Calculated properties

We ran PBE on ScInGaAlS6 [R3] and found that its energy of mixing from In2GaAlS6 and Sc2GaAlS6 in the R3 structure is -1.339 meV/atom and its hole mass (harmonic mean over directions) is 1.265 m_e.